Compound, Space group, Theory, Computed band-gap energy [eV], experimental value
K2PtAs2, Cmcm, HSE06, 0.96, -
Sr2MnSiO6, P2_1/m, r2SCAN+U, 2.23, -
Th(SO4)(SeO3), Pmn21, HSE06, 6.43, -
stannite Cu2ZnGeSe4, -, HSEsol, 0.90, "Cu2ZnGeSe4 (phase not stated): band gap 1.57 eV (300 K, direct, average or recommended value)"